Calculated properties

HSE12 gives Na4Li4HfSnO8 (P-1) (remark: doubtful: it includes the strain energy of another functional's geometry) an energy of mixing from Na2Li2HfO4 and Na2Li2SnO4 in the C2/m structure of 7.118 meV/atom.